DFT results

Within RPBE, P at the W Σ3 (112) symmetric tilt GB with [11̄0] tilt axis (bcc) (1 solute atom per 0.74 nm²) (remark: the same calculation in r2SCAN missed its lab check) is found to have a segregation energy from a substitutional site in bulk W (negative if bound) (most stable site) of -0.61 eV. Within RPBE, Sn at the W(001)/TiN(001) coincidence interface (areal solute density 1/0.80 nm⁻², commensurate 8:9 surface cells, θ = 45°, ε(TiN) = -0.2%, -0.2%) (remark: not checked against measurements; an idealized interface, with no sites tried inside the TiN) is found to have a segregation energy from a substitutional site in bulk W (negative if bound) (most stable site) of -1.80 eV.